r²SCAN+rVV10 predicts that centrosymmetric orthorhombic (Pbcn) HfO2 with Mg dopants on 3.12% of the metal sites and dopant-compensating vacancies on 1.56% of the O sites (coherent with the (001) plane of the polar phase at -3% biaxial strain, in its own most stable orientation, one SQS supercell (Hf31MgO63)) (remark: not checked against measurements) has a ΔE vs. polar Pca21 film of 14.5 meV per formula unit.
DFT (PBEsol) gives Ge-doped monoclinic Hf0.5Zr0.5O2 (P21/c) with 6.25% of cation sites substituted (coherent with the (001) plane of the polar phase at -1% biaxial strain, in its own most stable orientation, one SQS supercell (Hf15Zr15Ge2O64)) (remark: not checked against measurements) a ΔE vs. polar Pca21 film of -41.1 meV per formula unit.
HSE06 on r²SCAN+rVV10 geometries gives vacancy-compensated Y-doped Pca2₁ ZrO2, Y on 6.25% of cation sites and vacancies on 1.56% of O sites (coherent with the (111) plane of the polar phase at +2% biaxial strain, in its own most stable orientation, one SQS supercell (Zr30Y2O63)) (remark: not checked against measurements) a ΔE vs. polar Pca21 film of 0.0 meV per formula unit.
r²SCAN+rVV10 predicts that non-ferroelectric orthorhombic HfO2 with Pbcn symmetry (epitaxially strained to the (001) plane of the polar phase at +2% biaxial strain, in its own lowest-energy orientation) (remark: not checked against measurements) has a ΔE vs. polar Pca21 film of 121.8 meV per formula unit.
HSE06 on r²SCAN+rVV10 geometries predicts that polar orthorhombic (Pca21) HfO2 with Ti on 6.25% of the cation sites (coherent with the (111) plane of the polar phase at +2% biaxial strain, in its own most stable orientation, one SQS supercell (Hf30Ti2O64)) (remark: not checked against measurements) has a ΔE vs. polar Pca21 film of 0.0 meV per formula unit.
r²SCAN+rVV10 gives oxygen-deficient Hf0.5Zr0.5O2 in the antipolar Pbca phase, with 1.56% of oxygen sites empty and no charge compensation (coherent with the (001) plane of the polar phase at -2% biaxial strain, in its own most stable orientation, one SQS supercell (Hf16Zr16O63)) (remark: not checked against measurements) a ΔE vs. polar Pca21 film of -46.5 meV per formula unit.
DFT-LDA gives vacancy-compensated Gd-doped Pca2₁ ZrO2, Gd on 6.25% of cation sites and vacancies on 1.56% of O sites (coherent with the (001) plane of the polar phase at +2% biaxial strain, in its own most stable orientation, one SQS supercell (Zr30Gd2O63)) (remark: not checked against measurements) a ΔE vs. polar Pca21 film of -13.1 meV per formula unit.
r²SCAN+rVV10 predicts that vacancy-compensated Ba-doped Pca2₁ HfO2, Ba on 3.12% of cation sites and vacancies on 1.56% of O sites (coherent with the (001) plane of the polar phase at -1% biaxial strain, in its own most stable orientation, one SQS supercell (Hf31BaO63)) (remark: not checked against measurements) has a ΔE vs. polar Pca21 film of 0.0 meV per formula unit.
HSE06 on r²SCAN+rVV10 geometries gives monoclinic (P21/c) Hf0.5Zr0.5O2 (clamped to the polar phase's (001) plane at +2% biaxial strain, in its own lowest orientation, one quasi-random Hf16Zr16O64 cell) (remark: not checked against measurements) a ΔE vs. polar Pca21 film of -97.8 meV per formula unit.
HSE06 on r²SCAN+rVV10 geometries predicts that Sc-doped tetragonal (P42/nmc) Hf0.5Zr0.5O2 with Sc on 6.25% of cation sites and compensating vacancies on 1.56% of O sites (coherent with the (111) plane of the polar phase at -3% biaxial strain, in its own most stable orientation, one SQS supercell (Hf15Zr15Sc2O63)) (remark: the same calculation in r2SCAN+rVV10 missed its lab check; the tetragonal cell is distorted, and is tetragonal only on average) has a ΔE vs. polar Pca21 film of -43.7 meV per formula unit.
DFT-LDA gives Hf0.5Zr0.5O2 + 6.25 at.% Ce (cation basis), orthorhombic Pbca, antipolar (coherent with the (001) plane of the polar phase at -1% biaxial strain, in its own most stable orientation, one SQS supercell (Hf15Zr15Ce2O64)) (remark: not checked against measurements) a ΔE vs. polar Pca21 film of -15.9 meV per formula unit.
HSE06 on r²SCAN+rVV10 geometries predicts that Ca-doped tetragonal (P42/nmc) ZrO2 with Ca on 3.12% of cation sites and compensating vacancies on 1.56% of O sites (coherent with the (111) plane of the polar phase at 0% biaxial strain, in its own most stable orientation, one SQS supercell (Zr31CaO63)) (remark: the same calculation in r2SCAN+rVV10 missed its lab check) has a ΔE vs. polar Pca21 film of 20.9 meV per formula unit.
r2SCAN meta-GGA predicts that the antipolar Pbca phase of ZrO2 (epitaxially strained to the (001) plane of the polar phase at 0% biaxial strain, in its own lowest-energy orientation) (remark: not checked against measurements) has a ΔE vs. polar Pca21 film of -8.9 meV per formula unit.
HSE06 on r²SCAN+rVV10 geometries gives antipolar orthorhombic (Pbca) ZrO2 with Si on 6.25% of the cation sites (clamped to the polar phase's (111) plane at -2% biaxial strain, in its own lowest orientation, one quasi-random Zr30Si2O64 cell) (remark: not checked against measurements; the polar phase is strongly distorted) a ΔE vs. polar Pca21 film of 13.7 meV per formula unit.
r²SCAN+rVV10 predicts that vacancy-compensated Sc-doped Pca2₁ ZrO2, Sc on 6.25% of cation sites and vacancies on 1.56% of O sites (coherent with the (001) plane of the polar phase at -2% biaxial strain, in its own most stable orientation, one SQS supercell (Zr30Sc2O63)) (remark: not checked against measurements) has a ΔE vs. polar Pca21 film of -25.1 meV per formula unit.
r²SCAN+rVV10 gives monoclinic (P21/c) ZrO2 with Ge on 6.25% of the cation sites (clamped to the polar phase's (111) plane at +2% biaxial strain, in its own lowest orientation, one quasi-random Zr30Ge2O64 cell) (remark: not checked against measurements; the polar phase is strongly distorted) a ΔE vs. polar Pca21 film of 7.2 meV per formula unit.